{"formula": "magnesium-doped AlP (F-43m) with a dopant concentration of 7.6×10²⁰ atoms/cm³ (3.12% of the aluminum replaced)", "case": "periodically doped with neutral impurities, r2SCAN cell parameters from before doping, excluding SOC", "xc": "TASK on r²SCAN geometries", "remark": "not checked against measurements", "Fermi level below the valence band edge (undoped host with as many holes in rigid bands) [eV]": 0.132, "density of states at the Fermi level (undoped host with as many holes in rigid bands) [per eV per cm³]": 8.3e+21}
{"formula": "GaSb (F-43m) with Mg on 1.56% of the Ga sites (2.7×10²⁰ cm⁻³)", "case": "periodic array of neutral dopants, at the undoped r2SCAN+rVV10 lattice, no spin-orbit coupling", "xc": "r2SCAN meta-GGA", "remark": "not checked against measurements", "Fermi level below the valence band edge (undoped host with as many holes in rigid bands) [eV]": 0.163, "density of states at the Fermi level (undoped host with as many holes in rigid bands) [per eV per cm³]": 2.6e+21}
{"formula": "Mg-substituted InAlP2 (P-4m2, 6.25% of In atoms replaced, dopant density 6.8×10²⁰ cm⁻³)", "case": "neutral dopants arranged periodically in an ordered alloy, fixed undoped r2SCAN cell, without spin-orbit interaction", "xc": "LAK on r²SCAN geometries", "remark": "not checked against measurements", "Fermi level below the valence band edge (undoped host with as many holes in rigid bands) [eV]": 0.201, "density of states at the Fermi level (undoped host with as many holes in rigid bands) [per eV per cm³]": 7e+21}
{"formula": "calcium-doped InAs (F-43m) with a dopant concentration of 5.6×10²⁰ atoms/cm³ (3.12% of the indium replaced)", "case": "ordered neutral dopants, r2SCAN+rVV10 lattice parameters of the pristine host, spin-orbit coupling neglected", "xc": "TASK on r²SCAN geometries", "remark": "not checked against measurements", "Fermi level below the valence band edge (undoped host with as many holes in rigid bands) [eV]": 0.188, "density of states at the Fermi level (undoped host with as many holes in rigid bands) [per eV per cm³]": 4.5e+21}
{"formula": "Be-substituted GaAlAs2 (P-4m2, 6.25% of Al atoms replaced, dopant density 6.8×10²⁰ cm⁻³)", "case": "neutral dopants arranged periodically in an ordered alloy, fixed undoped r2SCAN cell, without spin-orbit interaction", "xc": "TASK on r²SCAN geometries", "remark": "not checked against measurements", "Fermi level below the valence band edge [eV]": 0.195, "Fermi level below the conduction band edge [eV]": 2.150}
{"formula": "mercury-doped GaAs (F-43m) with a dopant concentration of 3.4×10²⁰ atoms/cm³ (1.56% of the gallium replaced)", "case": "periodically doped with neutral impurities, r2SCAN cell parameters from before doping, excluding SOC", "xc": "LAK on r²SCAN geometries", "remark": "not checked against measurements", "Fermi level below the valence band edge (undoped host with as many holes in jellium) [eV]": 0.141}
{"formula": "InAs (F-43m) with Mn on 3.12% of the In sites (5.6×10²⁰ cm⁻³)", "case": "periodic array of neutral dopants, at the undoped r2SCAN+rVV10 lattice, no spin-orbit coupling", "xc": "r2SCAN meta-GGA", "remark": "not checked against measurements", "Fermi level below the valence band edge (undoped host with as many holes in rigid bands) [eV]": 0.182, "density of states at the Fermi level (undoped host with as many holes in rigid bands) [per eV per cm³]": 4.7e+21}
{"formula": "2H polytype of WSe2 (P63/mmc) with antimony replacing 6.25% of the selenium (2.0×10²¹ dopant atoms per cm³)", "case": "bulk layered compound, periodic impurities in the neutral charge state, lattice vectors from r2SCAN+rVV10 before doping, SOC off", "xc": "LAK on r²SCAN+rVV10 geometries", "remark": "not checked against measurements", "Fermi level below the valence band edge (undoped host with as many holes in rigid bands) [eV]": 0.466, "density of states at the Fermi level (undoped host with as many holes in rigid bands) [per eV per cm³]": 1.1e+22}